Computed values

Formula, Case, Method, Remark, Isotropic hyperfine constant a of yttrium-89 [MHz], A_dip(⁸⁹Y) (A∥ = A_iso + 2A_dip) [MHz]
cubic Y2O3, "aluminum replacing yttrium next to hydrogen in an interstitial position (Al_Y–H_i), charge +2, spin 1/2, on the Y site with 6 O at a mean 2.28 Å, about C1 symmetry, nucleus: Y with 6 O at 2.19 to 2.41 Å, 2.32 Å from the atom with the most spin", PBEsol on HSE06 geometries, the isotropic part lacks core polarization, 4.07, 0.14